DFT results

Within LAK, In substituting for Pb (next to 6 Te) in Pb3Sn3SeTe5 (P2/m) (1 in 6) (remark: doubtful: it includes the strain energy of another functional's geometry) is found to have a ΔE<sub>sub</sub> of 0.49 eV.
Se substituting for P (Se<sub>P</sub>) in barium palladium phosphide Ba<sub>8</sub>Pd<sub>3</sub>P (R-3m) (1 out of 4) was studied in hybrid DFT (HSE06), where its ΔE<sub>sub</sub> equals -1.52 eV.
Cd substituting for In (Cd<sub>In</sub>) (next to 2 As and 2 P) in Ga<sub>2</sub>In<sub>3</sub>P<sub>4</sub>As (I-4m2) (1 out of 9) was studied in DFT-PBEsol (remark: doubtful: it relaxed to a cell whose proportions differ from the given one's by over 8%), where its ΔE<sub>sub</sub> equals 0.79 eV.
Within DFT-PBEsol, Sn substituting for Si (Sn<sub>Si</sub>) (site 3 of 3) in 5H-AlCaSi (1 out of 20) is found to have a ΔE<sub>sub</sub> of 0.19 eV.
Al substituting for Sn (Al<sub>Sn</sub>) (site 2 of 3) in Sn<sub>3</sub>Ge<sub>4</sub>Se<sub>2</sub>Te<sub>5</sub> (Cm) (1 out of 9) was studied in optB88-vdW (remark: doubtful: it includes the strain energy of another functional's geometry), where its ΔE<sub>sub</sub> equals 0.25 eV.
Bi substituting for Zn (Bi<sub>Zn</sub>) (site 2 of 2) in cation-ordered wurtzite WZn<sub>3</sub>N<sub>4</sub> (1 out of 12) was studied in hybrid DFT (HSE06), where its ΔE<sub>sub</sub> equals 4.19 eV.
Within PET-OMat-S (machine-learned potential), vanadium substituting for Sc (site 1 of 2) in scandium sulfide Sc<sub>2</sub>S<sub>3</sub> (Fddd) (1 out of 16) is found to have a ΔE<sub>sub</sub> of 2.91 eV.
Within DFT (r2SCAN), Si substituting for Ga (Si<sub>Ga</sub>) (site 1 of 3) in scandium gallium germanide Sc<sub>4</sub>Ga<sub>3</sub>Ge (Pmm2) (1 out of 12) is found to have a ΔE<sub>sub</sub> of -0.45 eV.